We ran r2SCAN with HSE06 band edges on Zr5Si3 on ZnTe(001) (remark: this method failed a lab check: a barrier's change between two contacts on one III–V crystal; this method failed a lab check: a barrier's change between two nitrides or other such compounds on Si or Ge) and found that its electron barrier is 1.24 eV and its hole barrier is 0.721 eV.
When Mo-terminated tungsten carbide-type MoC(0001) with a Re(0001) overlayer is calculated with r2SCAN+rVV10, the work of separation is 5.39 J/m², the work of adhesion (at most twice the metal's surface energy) is 5.39 J/m², the contact angle is 47.2 degrees and the spacing is 2.31 Å.
When R-3m KNdS2(10-14) on P4mm BaTiO3(210) is calculated with r2SCAN+rVV10, the work of separation is 1.24 J/m², the shortest distance across is 2.40 Å and the interface dipole is -0.109 eV.
We ran r2SCAN+rVV10 on P4/nmm SrHCl(001) on Pn-3m Cu2O(110) and found that its shortest distance across is 2.25 Å and its interface dipole is 0.157 eV.
When Gd3NbO7(100) [Cmcm]/ZrO2(110) [Fm-3m] is calculated with r2SCAN+rVV10, the work of separation is 2.02 J/m², the shortest distance across is 2.04 Å and the interface dipole is -1.17 eV.
When monolayer MoSe2 on W(110) is calculated with r2SCAN+rVV10, the unrelaxed work of separation is 1.45 J/m², the spacing is 2.48 Å, the work function of the contact is 5.10 eV and the change of vacuum level on adding the sheet is -0.565 eV.
We ran r2SCAN+rVV10 with HSE06 band edges on the SrTe(100) [Fm-3m]/CuGaSe2(110) [I-42d] heterojunction and found that its valence offset (film less substrate) is -0.202 eV and its conduction offset (film less substrate) is 0.632 eV.
We ran r2SCAN+rVV10 on LiTl(111) [Pm-3m]/Bi2Te2S(0001) [R-3m], coincidence cell 2 (remark: this method failed a lab check: work of separation) and found that its work of separation is 0.548 J/m².
When LaAlO3(110) [Pm-3m]/BiI3(01-12) [R-3] is calculated with r2SCAN+rVV10, the work of separation is 0.509 J/m², the shortest distance across is 2.07 Å and the interface dipole is -0.373 eV.
We ran r2SCAN+rVV10 on CuPd(110) on La2O3(0001) (A-type sesquioxide structure) (remark: this method failed a lab check: a work of adhesion's change between two substrates) and found that its work of separation is 1.24 J/m², its work of adhesion (at most twice the metal's surface energy) is 1.24 J/m² and its contact angle is 111 degrees.
We ran r2SCAN+rVV10 on InTaO4(11-1) [P2/c]/TaON(111) [P2_1/c], coincidence cell 2 and found that its work of separation is 2.60 J/m², its shortest distance across is 1.99 Å and its interface dipole is 0.0474 eV.
When the HfO2(001) [P4_2/nmc]/Sr3Sn2O7(100) [Cmcm] heterojunction is calculated with r2SCAN+rVV10 with HSE06 band edges, the valence offset (film less substrate) is -0.819 eV and the conduction offset (film less substrate) is 1.36 eV.
When ZrAl3(001) [I4/mmm]/RuO2(110) [P4_2/mnm] is calculated with r2SCAN+rVV10, the work of separation is 3.67 J/m², the shortest distance across is 1.74 Å and the contact potential is -1.27 eV.
We ran r2SCAN+rVV10 on Co2Si(100) [Pnma]/Al(111) [Fm-3m] and found that its work of separation is 4.36 J/m², its shortest distance across is 2.25 Å and its contact potential is -0.0834 eV.
We ran r2SCAN+rVV10 with HSE06 band edges on the MoTe2(0001) [P6_3/mmc]/Ba3Nb2O8(0001) [R-3m] heterojunction and found that its valence offset (film less substrate) is 1.00 eV and its conduction offset (film less substrate) is -3.98 eV.
When the RbHoS2(10-11) [R-3m]/Si(100) [Fd-3m] heterojunction is calculated with r2SCAN+rVV10 with HSE06 band edges (remark: 4f levels left out), the valence offset (film less substrate) is -1.74 eV and the conduction offset (film less substrate) is 0.303 eV.